Calculated properties

- Zr-Ni compound Zr₂Ni₇ [C2/m]: DFT-r2SCAN Re(ε) at 633 nm -7.0, imaginary part of the dielectric function at 633 nm 25
- Ti-Pt-Ga compound TiPt₃Ga [C2/c]: DFT-r2SCAN Re(ε) at 633 nm 5.0, imaginary part of the dielectric function at 633 nm 28